{"compound": "w-BN", "system": "+1% uniaxial strain along [0001]", "method": "GGA-PBEsol", "total energy per atom referenced to zero strain [meV per atom]": 1.769, "uniaxial stress (tension positive) [GPa]": 10.09}
{"compound": "hexagonal Pb4Hg3InNa8", "space_group": "P-6m2, hexagonal", "system": "+3% biaxial strain in the (0001) plane", "method": "r²SCAN", "remark": "doubtful: it includes the strain energy of another functional's geometry", "total energy per atom referenced to zero strain [meV per atom]": 22.96}
{"compound": "hexagonal InAg", "space_group": "P-6m2, hexagonal", "system": "+1.5% uniaxial strain along [11-20]", "method": "PET-MAD-S 1.6 (machine-learned potential)", "total energy per atom referenced to zero strain [meV per atom]": 0.400, "uniaxial stress (tension positive) [GPa]": 0.400}
{"compound": "rhombohedral AlGaO3", "space_group": "R3c, rhombohedral", "system": "+2.4% biaxial strain in the (0001) plane, other dimensions held", "method": "PET-OMat-S (machine-learned potential)", "total energy per atom referenced to zero strain [meV per atom]": 17.59, "⟨σ_∥⟩ (tension positive) [GPa]": 11.89}
{"compound": "trigonal ZnHgTe2", "space_group": "P3m1, trigonal", "system": "+1% uniaxial strain along [0001]", "method": "LDA", "total energy per atom referenced to zero strain [meV per atom]": 0.635, "uniaxial stress (tension positive) [GPa]": 0.760}
{"compound": "monoclinic Nb2InScO8", "space_group": "P2, monoclinic", "system": "+4.5% shear strain between [001] and [010]", "method": "MACE-MPA-0 (machine-learned potential)", "total energy per atom referenced to zero strain [meV per atom]": 4.656, "shear stress τ [GPa]": 2.650}
{"compound": "rhombohedral GeSnC2", "space_group": "R3m, rhombohedral", "system": "+0.8% uniaxial strain along [0001]", "method": "PET-OMat-S (machine-learned potential)", "total energy per atom referenced to zero strain [meV per atom]": 0.800, "uniaxial stress (tension positive) [GPa]": 2.182}
{"compound": "rhombohedral Cd5S4Te", "space_group": "R3m, rhombohedral", "system": "-0.75% uniaxial strain along [0001]", "method": "SevenNet-0 (machine-learned potential)", "total energy per atom referenced to zero strain [meV per atom]": 0.266, "uniaxial stress (tension positive) [GPa]": -0.405}
{"compound": "RuCu3Al8", "space_group": "C222", "system": "-1% biaxial strain in the (010) plane", "method": "PET-MAD-S 1.6 (machine-learned potential)", "total energy per atom referenced to zero strain [meV per atom]": 1.471, "⟨σ_∥⟩ (tension positive) [GPa]": -1.612}
{"compound": "orthorhombic NbTaP2", "space_group": "Imm2, orthorhombic", "system": "-2% biaxial strain in the (001) plane", "method": "GGA-PBE", "total energy per atom referenced to zero strain [meV per atom]": 15.39, "⟨σ_∥⟩ (tension positive) [GPa]": -7.688}
{"compound": "MoTe2", "system": "sheet, -1.6% uniaxial strain in its plane, at right angles to a shortest lattice vector", "method": "r²SCAN", "total energy per atom referenced to zero strain [meV per atom]": 2.684, "uniaxial stress (tension positive) [N/m]": -1.369}
{"compound": "Pt3Ni3Ge2Si", "space_group": "Pm", "system": "-4.5% biaxial strain in the (001) plane", "method": "PET-OMat-S (machine-learned potential)", "total energy per atom referenced to zero strain [meV per atom]": 35.37, "⟨σ_∥⟩ (tension positive) [GPa]": -9.895}
{"compound": "trigonal GaIn3Se3S", "space_group": "P3m1, trigonal", "system": "+2% biaxial strain in the (0001) plane", "method": "r²SCAN+D3(BJ)", "total energy per atom referenced to zero strain [meV per atom]": 6.228, "⟨σ_∥⟩ (tension positive) [GPa]": 1.757}
{"compound": "hexagonal Nb5N6", "space_group": "P63/mcm, hexagonal", "system": "+3% biaxial strain in the (11-20) plane, other dimensions held", "method": "PET-OMat-S (machine-learned potential)", "total energy per atom referenced to zero strain [meV per atom]": 38.03, "⟨σ_∥⟩ (tension positive) [GPa]": 16.51}
{"compound": "tetragonal ZnCdS2", "space_group": "P-4m2, tetragonal", "system": "-1.5% biaxial strain in the (001) plane", "method": "PET-MAD-S 1.6 (machine-learned potential)", "total energy per atom referenced to zero strain [meV per atom]": 1.972, "⟨σ_∥⟩ (tension positive) [GPa]": -0.972}
{"compound": "rhombohedral Mn3ZnO7", "space_group": "R-3, rhombohedral", "system": "-1% biaxial strain in the (0001) plane", "method": "MACE-MPA-0 (machine-learned potential)", "total energy per atom referenced to zero strain [meV per atom]": 2.465, "⟨σ_∥⟩ (tension positive) [GPa]": -3.484}
{"compound": "Sn2HfS5Se", "system": "freestanding sheet, -0.75% biaxial strain in its plane", "method": "r²SCAN", "total energy per atom referenced to zero strain [meV per atom]": 1.451, "mean in-plane stress (σ_xx + σ_yy)/2 (negative in compression) [N/m]": -0.732}
{"compound": "orthorhombic GaAlAsP", "space_group": "Pmm2, orthorhombic", "system": "+2.4% biaxial strain in the (010) plane, other dimensions held", "method": "PET-OMAD-S (machine-learned potential)", "total energy per atom referenced to zero strain [meV per atom]": 12.80, "⟨σ_∥⟩ (tension positive) [GPa]": 3.808}
{"compound": "β1-Ni3Si", "system": "+3.6% biaxial strain in the (111) plane", "method": "GFN1-xTB (tight binding)", "total energy per atom referenced to zero strain [meV per atom]": 8.456, "⟨σ_∥⟩ (tension positive) [GPa]": 2.100}
{"compound": "rhombohedral perovskite LaGaO3", "system": "-1.2% biaxial strain in the (0001) plane", "method": "GGA-PBE", "total energy per atom referenced to zero strain [meV per atom]": 3.880, "⟨σ_∥⟩ (tension positive) [GPa]": -4.311}
{"compound": "hexagonal ScYO3", "space_group": "P63/mmc, hexagonal", "system": "-1.2% biaxial strain in the (10-10) plane", "method": "GGA-PBE", "total energy per atom referenced to zero strain [meV per atom]": 3.046, "⟨σ_∥⟩ (tension positive) [GPa]": -2.878}
{"compound": "hexagonal MoWS2Se2", "space_group": "P-6m2, hexagonal", "system": "+2% uniaxial strain along [1-100]", "method": "PBE+D3(BJ)", "total energy per atom referenced to zero strain [meV per atom]": 4.590, "uniaxial stress (tension positive) [GPa]": 3.909}
{"compound": "tetragonal Al2Ga3InP6", "space_group": "P-4m2, tetragonal", "system": "-1% biaxial strain in the (110) plane", "method": "GGA-PBEsol", "total energy per atom referenced to zero strain [meV per atom]": 1.757, "⟨σ_∥⟩ (tension positive) [GPa]": -1.294}
{"compound": "2H-SiGe", "system": "+1% uniaxial strain along [1-100]", "method": "GFN1-xTB (tight binding)", "total energy per atom referenced to zero strain [meV per atom]": 0.771, "uniaxial stress (tension positive) [GPa]": 1.070}
{"compound": "Zr3Cu", "space_group": "Pm-3m", "system": "-0.5% uniaxial strain along [111]", "method": "MEAM (force field)", "total energy per atom referenced to zero strain [meV per atom]": 0.224, "uniaxial stress (tension positive) [GPa]": -0.711}
{"compound": "hexagonal WN", "space_group": "P-6m2, hexagonal", "system": "+3% biaxial strain in the (0001) plane, other dimensions held", "method": "PET-MAD-S 1.6 (machine-learned potential)", "total energy per atom referenced to zero strain [meV per atom]": 38.47, "⟨σ_∥⟩ (tension positive) [GPa]": 18.59}
{"compound": "monoclinic Sn3GeSi2N8", "space_group": "Pm, monoclinic", "system": "+1% uniaxial strain along [001]", "method": "GGA-PBE", "total energy per atom referenced to zero strain [meV per atom]": 0.588, "uniaxial stress (tension positive) [GPa]": 1.443}
{"compound": "w-AlN", "system": "-1.5% uniaxial strain along [11-20]", "method": "GGA-PBE", "total energy per atom referenced to zero strain [meV per atom]": 2.494, "uniaxial stress (tension positive) [GPa]": -4.971}
{"compound": "monoclinic InCu2ScO4", "space_group": "C2/m, monoclinic", "system": "+3% uniaxial strain along [001], other dimensions held", "method": "GGA-PBEsol", "total energy per atom referenced to zero strain [meV per atom]": 6.033, "uniaxial stress (tension positive) [GPa]": 5.133}
{"compound": "tetragonal SnCSi6", "space_group": "P-42m, tetragonal", "system": "+1.5% uniaxial strain along [001]", "method": "SevenNet-l3i5 (machine-learned potential)", "total energy per atom referenced to zero strain [meV per atom]": 0.867, "uniaxial stress (tension positive) [GPa]": 0.991}
{"compound": "CdZn5S5Se", "space_group": "P3m1", "system": "-1.6% biaxial strain in the (10-10) plane", "method": "Stillinger-Weber (force field)", "total energy per atom referenced to zero strain [meV per atom]": 4.640, "⟨σ_∥⟩ (tension positive) [GPa]": -2.264}
{"compound": "monoclinic ZrGeSi4N8", "space_group": "Pm, monoclinic", "system": "+1% uniaxial strain along [001]", "method": "GFN1-xTB (tight binding)", "total energy per atom referenced to zero strain [meV per atom]": 0.464, "uniaxial stress (tension positive) [GPa]": 1.263}